Compound	System	Method	Remark	Gibbs free energy of reaction at 25 °C [kJ/mol]
reaction H3PO4 + Ti(OH)3(NHTiF3) → TiF3(OP(O)(OH)2) + Ti(OH)3(NH2) in aqueous solution	purely implicit solvation in pure water, undissociated molecules at 1 M	ωB97M-V/C-PCM//B3LYP-D4	checked against only a few measurements	-61.2